Ca4Ag2BiSbS8 (space group C2/m) was studied in PET-OMAD-S (machine-learned potential) (remark: doubtful: the cell and its end members may not have kept one structure), where its alloy formation enthalpy from the P2/m parent compounds Ca2AgBiS4 and Ca2AgSbS4 equals 0.555 meV/atom.